Computed values

DFT-LDA gives rhombohedral gallium phosphide [R-3m, #166] (at a pressure of 4 GPa) a conduction-band effective mass of 0.27 m_0. In experiments on GaP (F-43m), the electron mass is 0.25 m_e (n-type, cyclotron mass, B along [100], pulsed-field cyclotron resonance).